Calculated properties

tungsten molybdenum rhenium sulfide (W2MoReS8) (P-6m2, hexagonal) | GFN1-xTB (tight binding) (remark: doubtful: it relaxed to a cell whose proportions differ from the given one's by over 8%) | bulk modulus K: 59 GPa
Sb (R-3m) | PBE+D3(BJ) | bulk modulus K: 64 GPa; vs experiment: Sb (trigonal, R-3m): bulk modulus 42 GPa
tin carbide (SnC3) (P-4m2, tetragonal) | PET-OMat-S (machine-learned potential) | bulk modulus K: 200 GPa
ordered Sc0.4In0.2Al0.4N (R-3m, rhombohedral) | DFT (PBEsol) | bulk modulus K: 221 GPa
ordered NaCl0.5Br0.5 (R-3m, rhombohedral), cell parameters taken from Ag2ClBr | SevenNet-0 (machine-learned potential) | bulk modulus K: 30 GPa
Ga3In2N5 (R-3m) | MACE-MPA-0 (machine-learned potential) | bulk modulus K: 188 GPa
hafnium tungsten molybdenum nitride (HfW2MoN4) (P-3m1, trigonal) | MACE-MPA-0 (machine-learned potential) | bulk modulus K: 355 GPa
indium carbide (InC) (Fm-3m, cubic) | DFT (PBEsol) | bulk modulus K: 142 GPa
intermetallic CoCu3Al3 (R3m, rhombohedral) | MACE-MPA-0 (machine-learned potential) | bulk modulus K: 114 GPa
intermetallic MoCu (P4/mmm, tetragonal) | DFT (PBEsol) | bulk modulus K: 223 GPa
BiTl2SbS4 (C2/m, monoclinic) | DFT (PBEsol) | bulk modulus K: 48 GPa
fcc iron (Fm-3m, cubic) | PET-OMat-S (machine-learned potential) (remark: not the ground state) | bulk modulus K: 106 GPa; vs experiment: bulk modulus 127 GPa (fcc, zero-pressure term of linear pressure fit, synchrotron X-ray diffraction)
ScYN2 (P4/mmm), on the lattice of ScInN2 | DFT-LDA | bulk modulus K: 260 GPa
intermetallic PtAu3 (Pm-3m, cubic), cell parameters taken from Ru3Pt | DFT (PBE) (remark: doubtful) | bulk modulus K: 478 GPa
intermetallic Th5Sn3 (P6_3/mcm, hexagonal) | DFT (PBEsol) | bulk modulus K: 77 GPa
scandium indium gallium oxide (ScInGa2O6) (P-3m1, trigonal) | SevenNet-0 (machine-learned potential) | bulk modulus K: 168 GPa